Calculated properties

Crystal; Space group; Functional; Result
triclinic Ti3Am3MnNaO12; P1; r2SCAN+U; "Mn 3d orbital occupancy per atom 5.1; Mn 3d-band center vs. VBM (occupied states) -2.75 eV; Am 6d orbital occupancy per atom 1.1; Am 6d-band center vs. VBM (occupied states) -4.87 eV; Am 5f orbital occupancy per atom 6.2; Am 5f-band center vs. VBM (occupied states) -0.96 eV"
tetragonal Al2GaPtSr; I4mm; r²SCAN; "Pt 5d orbital occupancy per atom 9.1; Pt 5d-band center vs. E_F (occupied states) -3.78 eV; Ga 4s orbital occupancy per atom 1.2; Ga 4s-band center vs. E_F (occupied states) -6.27 eV; Ga 4p orbital occupancy per atom 2.6; Ga 4p-band center vs. E_F (occupied states) -2.41 eV"
rhombohedral Eu2BN2Br; R-3m; r²SCAN; "Eu 5d orbital occupancy per atom 1.0; Eu 5d-band center vs. VBM (occupied states) -5.18 eV; Eu 4f orbital occupancy per atom 6.9; Eu 4f-band center vs. VBM (occupied states) -0.21 eV; B 2p orbital occupancy per atom 1.4; B 2p-band center vs. VBM (occupied states) -5.45 eV"
rhombohedral AlPtSr2O6; R-3m; r²SCAN; "Pt 5d orbital occupancy per atom 7.4; Pt 5d-band center vs. E_F (occupied states) -4.77 eV; Al 3p orbital occupancy per atom 0.6; Al 3p-band center vs. E_F (occupied states) -4.67 eV; O 2p orbital occupancy per atom 5.1; O 2p-band center vs. E_F (occupied states) -3.02 eV"
InVCl2F; P4/mmm; r2SCAN+U; "In 5s orbital occupancy per atom 1.9; In 5s-band center vs. VBM (occupied states) -2.93 eV; In 5p orbital occupancy per atom 0.6; In 5p-band center vs. VBM (occupied states) -4.41 eV; V 3d orbital occupancy per atom 3.5; V 3d-band center vs. VBM (occupied states) -0.92 eV"
rhombohedral SnP3; R-3m; r²SCAN; "Sn 5s orbital occupancy per atom 1.6; Sn 5s-band center vs. E_F (occupied states) -7.16 eV; Sn 5p orbital occupancy per atom 2.1; Sn 5p-band center vs. E_F (occupied states) -4.63 eV; P 3p orbital occupancy per atom 3.4; P 3p-band center vs. E_F (occupied states) -4.53 eV"
Dy2(SO3)2(SO4)·2H2O; C2/c; r²SCAN; "Dy 5d orbital occupancy per atom 1.2; Dy 5d-band center vs. VBM (occupied states) -4.30 eV; H 1s orbital occupancy per atom 0.4; H 1s-band center vs. VBM (occupied states) -7.18 eV; S 3p orbital occupancy per atom 1.8; S 3p-band center vs. VBM (occupied states) -5.35 eV"
tetragonal Ga2Pt2La; I4/mmm; r²SCAN; "La 5d orbital occupancy per atom 1.9; La 5d-band center vs. E_F (occupied states) -2.73 eV; La 4f orbital occupancy per atom 0.2; La 4f-band center vs. E_F (occupied states) -1.93 eV; Pt 5d orbital occupancy per atom 8.9; Pt 5d-band center vs. E_F (occupied states) -3.59 eV"
cubic AuNiSc2; Fm-3m; r²SCAN; "Sc 3d orbital occupancy per atom 1.9; Sc 3d-band center vs. E_F (occupied states) -2.30 eV; Ni 3d orbital occupancy per atom 8.9; Ni 3d-band center vs. E_F (occupied states) -1.80 eV; Au 5d orbital occupancy per atom 9.5; Au 5d-band center vs. E_F (occupied states) -5.55 eV"
hexagonal Pd6MgSi4; P-6m2; r²SCAN; "Pd 4d orbital occupancy per atom 9.3; Pd 4d-band center vs. E_F (occupied states) -4.26 eV; Si 3p orbital occupancy per atom 2.9; Si 3p-band center vs. E_F (occupied states) -4.38 eV"
orthorhombic Rh5Fe; Cmmm; r²SCAN; "Fe 3d orbital occupancy per atom 6.4; Fe 3d-band center vs. E_F (occupied states) -3.65 eV; Rh 4d orbital occupancy per atom 8.2; Rh 4d-band center vs. E_F (occupied states) -2.98 eV"
tetragonal Al2Ni9Sc; P4/mmm; r²SCAN; "Sc 3d orbital occupancy per atom 2.1; Sc 3d-band center vs. E_F (occupied states) -2.58 eV; Ni 3d orbital occupancy per atom 8.9; Ni 3d-band center vs. E_F (occupied states) -2.02 eV; Al 3p orbital occupancy per atom 2.4; Al 3p-band center vs. E_F (occupied states) -4.33 eV"
orthorhombic In2AuBa; Cmcm; r²SCAN; "In 5p orbital occupancy per atom 2.4; In 5p-band center vs. E_F (occupied states) -2.50 eV"
SnP4O11; P-1; r²SCAN; "Sn 5s orbital occupancy per atom 1.8; Sn 5s-band center vs. VBM (occupied states) -2.79 eV; Sn 5p orbital occupancy per atom 0.9; Sn 5p-band center vs. VBM (occupied states) -4.18 eV; P 3p orbital occupancy per atom 1.1; P 3p-band center vs. VBM (occupied states) -6.80 eV"
monoclinic Ta2MnS6; C2/m; r2SCAN+rVV10; "Mn 3d orbital occupancy per atom 5.4; Mn 3d-band center vs. VBM (occupied states) -3.16 eV; Ta 5d orbital occupancy per atom 3.7; S 3p orbital occupancy per atom 4.5; S 3p-band center vs. VBM (occupied states) -3.37 eV"
hexagonal Fe6TiGe6; P6/mmm; r²SCAN; "Ge 4p orbital occupancy per atom 3.0; Ge 4p-band center vs. E_F (occupied states) -4.08 eV"
orthorhombic Ga4ZrSc; Immm; r²SCAN; "Sc 3d orbital occupancy per atom 2.0; Sc 3d-band center vs. E_F (occupied states) -2.15 eV; Zr 4d orbital occupancy per atom 3.2; Zr 4d-band center vs. E_F (occupied states) -2.38 eV; Ga 4s orbital occupancy per atom 0.9; Ga 4s-band center vs. E_F (occupied states) -7.93 eV"
orthorhombic La3NS3; Pnma; r²SCAN; "La 5d orbital occupancy per atom 1.7; La 5d-band center vs. VBM (occupied states) -2.69 eV; La 4f orbital occupancy per atom 0.2; La 4f-band center vs. VBM (occupied states) -1.07 eV; N 2p orbital occupancy per atom 3.9; N 2p-band center vs. VBM (occupied states) -0.81 eV"
tetragonal IrFe7; P4/mmm; r²SCAN; "Fe 3d orbital occupancy per atom 6.7; Fe 3d-band center vs. E_F (occupied states) -2.43 eV; Ir 5d orbital occupancy per atom 8.1; Ir 5d-band center vs. E_F (occupied states) -3.31 eV"
rhombohedral K3B6O10Br; R3m; r²SCAN; "K 3p orbital occupancy per atom 6.0; K 3p-band center vs. VBM (occupied states) -11.16 eV; B 2p orbital occupancy per atom 1.1; B 2p-band center vs. VBM (occupied states) -5.57 eV; O 2p orbital occupancy per atom 4.9; O 2p-band center vs. VBM (occupied states) -3.41 eV"
hexagonal Sn4Ag6Ba; P-6m2; r²SCAN; "Sn 5p orbital occupancy per atom 3.2; Sn 5p-band center vs. E_F (occupied states) -2.86 eV"
orthorhombic Zn10Ag2Mg; Fmmm; r²SCAN; "Ag 4d orbital occupancy per atom 9.8; Ag 4d-band center vs. E_F (occupied states) -5.76 eV; Zn 3d orbital occupancy per atom 10; Zn 3d-band center vs. E_F (occupied states) -7.85 eV"
tetragonal AlIn4Sr5; P4/mmm; r²SCAN; "In 5s orbital occupancy per atom 1.6; In 5s-band center vs. E_F (occupied states) -5.17 eV; In 5p orbital occupancy per atom 2.6; In 5p-band center vs. E_F (occupied states) -1.21 eV; Al 3p orbital occupancy per atom 2.6; Al 3p-band center vs. E_F (occupied states) -1.13 eV"
tetragonal BiAu2Pd; P4/mmm; r²SCAN; "Bi 6p orbital occupancy per atom 3.1; Bi 6p-band center vs. E_F (occupied states) -4.13 eV"
orthorhombic MnNaF3; Pnma; r2SCAN+U; "Mn 3d orbital occupancy per atom 5.1; Mn 3d-band center vs. VBM (occupied states) -1.62 eV; F 2p orbital occupancy per atom 5.8; F 2p-band center vs. VBM (occupied states) -4.19 eV"
Mg2B; R3m; r²SCAN; "B 2p orbital occupancy per atom 3.0; B 2p-band center vs. E_F (occupied states) -4.16 eV"
monoclinic C14H4Cl2N2O6; P21/c; r2SCAN+rVV10; "C 2p orbital occupancy per atom 2.6; C 2p-band center vs. VBM (occupied states) -5.01 eV; H 1s orbital occupancy per atom 0.7; H 1s-band center vs. VBM (occupied states) -5.65 eV; O 2p orbital occupancy per atom 4.4; O 2p-band center vs. VBM (occupied states) -3.43 eV"
orthorhombic Pd2Rh2La5; Cmce; r²SCAN; "Pd 4d orbital occupancy per atom 9.2; Pd 4d-band center vs. E_F (occupied states) -3.39 eV"
monoclinic ZrRhLi4O6; C2; r²SCAN; "Rh 4d orbital occupancy per atom 7.0; Rh 4d-band center vs. VBM (occupied states) -3.41 eV; Zr 4d orbital occupancy per atom 1.9; Zr 4d-band center vs. VBM (occupied states) -4.12 eV; O 2p orbital occupancy per atom 5.0; O 2p-band center vs. VBM (occupied states) -3.12 eV"
orthorhombic AuTiSi; Pnma; r²SCAN; "Ti 3d orbital occupancy per atom 3.0; Ti 3d-band center vs. E_F (occupied states) -1.80 eV; Au 5d orbital occupancy per atom 9.5; Au 5d-band center vs. E_F (occupied states) -6.30 eV; Si 3p orbital occupancy per atom 3.3; Si 3p-band center vs. E_F (occupied states) -4.22 eV"
tetragonal Hg4TeSeS2; I-42m; r2SCAN+rVV10; "Hg 5d orbital occupancy per atom 10; Hg 5d-band center vs. E_F (occupied states) -6.76 eV; Te 5s orbital occupancy per atom 1.9; Te 5s-band center vs. E_F (occupied states) -11.18 eV; Te 5p orbital occupancy per atom 4.8; Te 5p-band center vs. E_F (occupied states) -2.26 eV"
trigonal Cu4SrBa3; P3m1; r2SCAN+rVV10; "Ba 5p orbital occupancy per atom 6.0; Ba 5p-band center vs. E_F (occupied states) -14.27 eV; Cu 3d orbital occupancy per atom 9.9; Cu 3d-band center vs. E_F (occupied states) -3.03 eV"